DFT results

bare (0001)-oriented ruthenium surface, N atom (bonded to N) of intact adsorbed N2, adsorbate coverage of 0.99 per nm² by r2SCAN ΔSCF on r2SCAN+rVV10 geometries => binding energy Eb of the nitrogen 1s level with respect to the Fermi energy after calibration to one experimental line 398.66 eV
dissociative ionization of gaseous TaCl by electron impact to form Ta⁺ + Cl + 2 e⁻ by B2GP-PLYP-D3(BJ)//ωB97X-D3(BJ) (remark: not checked against measurements; includes a large, rough spin-orbit shift; a ground state's spin is unsure; spin-contaminated; an atom's spin-orbit lowering may be too small) => thermochemical threshold Eth(0 K) 11.87 eV
surface reaction Mo(NH3)Br3(ads) → Mo(NH2)Br3(ads) + H(ads) on the Mo/N-terminated (001) plane of β-Mo2N by r2SCAN+rVV10//rev-vdW-DF2 (remark: the same calculation in rev-vdW-DF2 missed its lab check; may include the slab's own magnetism; the barrier may be far too high, as the path may not begin at the reactant's lowest pose) => activation energy (Ea) relative to the adsorbed reactant state 0.63 eV
Cu2O(100) slab with 5.6 bridge-bonded OH per nm² (native Cu oxide model), MoCl5 adsorbed on a full inhibitor layer of aniline (bound by aniline + OH* → C6H6N* + H2O; 4.2 per nm²), less one molecule per cell,, supercell area 1.43 nm², p_gas = 10 Pa by transition-state theory on HSE06-D3(BJ)//r2SCAN+rVV10 (remark: not checked against measurements; its electronic state is in doubt; the adsorbed precursor is ionized, so this holds only at about one per cell; with estimated vibrations) => log10 θ_mol,eq (fractional, non-reactive) at 400 °C 0.0